Computed values

At the HSEsol level, ScN (scandium nitride) in P42/mnm (on the lattice of GaN) shows a theoretical minimum direct energy gap of 2.713 eV and a hole effective mass (harmonic mean over directions) of 1.372 m₀. When unstrained ScN (rock-salt, Fm-3m) is measured, the smallest direct gap is 2.1 eV. At the DFT-PBEsol level, Al4Pd5Sc in P4/mmm shows a formation energy from the elements of -0.9 eV per atom. At the DFT-r2SCAN level, InMg3N3 in P63/mmc shows an average volume per atom of 15 Å^3/atom. At the DFT-HSE06 level, In2Ga2B2AsSb5 in Pmm2 (at 3 GPa) shows a theoretical minimum direct energy gap of 0.525 eV.